DFT results

MnCo4Ga3 (R-3m) ((0001) in-plane biaxial strain of -3.6%) was studied in r2SCAN+rVV10, where its density of electronic states g(E) within roughly 0.2 eV on either side of the Fermi level equals 0.506 states/eV per atom, its electron spin polarization in an energy window around E_F equals 36.71 %, its largest local magnetic moment (spin contribution) equals 3.176 μ_B, its strain-induced change in total energy equals 41.28 meV/atom and its mean in-plane stress σ_∥ (positive = tensile) equals -16.50 GPa. Within DFT (PBEsol), As2S5 (Fdd2) is found to have a cell volume per atom of 27.2 A^3/atom. Within DFT (PBEsol), fcc Pt (under uniaxial strain of +2% in the [111] direction) is found to have a phonon-limited in-plane resistivity ρ_ab at 300 K of 7.772 μΩ·cm, a ρ_ph(300 K) along c of 8.799 μΩ·cm, a λ of 0.555 and an average distance an electron travels between collisions at 300 K of 5.830 nm. When unstrained Pt (Fm-3m) is measured, the resistivity is 10 μΩ cm (bulk), the resistivity is 10.5 μΩ cm (bulk value) and the electron–phonon coupling constant is 0.6 (empirical, from tunnelling, Tc and specific heat). Within OFR2, YPdP (P6_3/mmc) (+3% (0001) biaxial strain, out-of-plane dimension fixed) (remark: doubtful: the average over energy may be far from the value at the Fermi level itself, and can even change the other way) is found to have a density of electronic states g(E) within roughly 0.2 eV on either side of the Fermi level of 0.330 states/eV per atom. CsNaK4I6 (C2/m) was studied in DFT (r2SCAN), where its heat of formation equals -1.78 eV per atom. Within hybrid DFT (HSE06), ScHfAg4 (P4/mmm) is found to have a heat of formation of -0.15 eV per atom. Within DFT (r2SCAN), WCuAl (Imma) is found to have a resistivity ρ at 300 K of 26.2 μΩ·cm. Within vdW-DF3-opt2, BaCaZnBi2 (Cmc21) (+0.5% biaxial strain in the (001) plane) is found to have a cell volume per atom of 32.7 A^3/atom.